Calculated properties

formula & symmetry & case & theory & remark & result \\
\hline
Ag2BaGeSSe3 & P1, triclinic & neutral Ag monovacancy (V_Ag) (site 1 of 2), 32-site supercell, all Δμ = 0 relative to the elemental phases & r2SCAN & - & energy of formation 0.42 eV \\
MnFeGa12 & Amm2 & Si substituting for Ga (next to 1 Fe and 10 Ga), 1 in 24 & r2SCAN & doubtful: the cells may differ in a second way, such as a distortion that only some of them made, so their differences needn't come from the stated change & energy of substitution 0.59 eV \\
AsNaSr & F-43m, cubic & (1 1 0) facet, d_slab = 12.6 Å & HSE06 & - & electron affinity χ 2.54 eV \\
CaNbRh2 & - & (110) film, about 9 Å thick (on the ordered crystal's own axes), with Sr for the outermost Ca & HSE06 & - & density of electronic states g(E) within roughly 0.2 eV on either side of the Fermi level 0.533 states/eV per atom \\
PbTe4Y2 & C2/m, monoclinic & (0 0 1) facet, d_slab = 20.4 Å & HSE06 & - & theoretical energy gap 0.97 eV \\
Al2AuBaGe & I4mm, tetragonal & neutral Ge monovacancy (V_Ge), 25-site supercell, all Δμ = 0 relative to the elemental phases & PBEsol & - & energy of formation 2.20 eV \\
Fe2MgSc3 & P4/mmm, tetragonal & (1 0 1) facet, d_slab = 11.9 Å & LDA & doubtful & work function φ 3.65 eV \\
TiW5Cu2 & P-4m2 & - & PBEsol+DMFT & - & maximum dynamically screened moment of a d shell in the paramagnetic state 0.226 μB; maximum short-time (τ = 0) d-shell moment 1.597 μB; m*/m_band 1.053 \\